DFT results

Calculations on calcium bromide (R3̄m) with r2SCAN+rVV10 yield a me* of 0.82 m_0.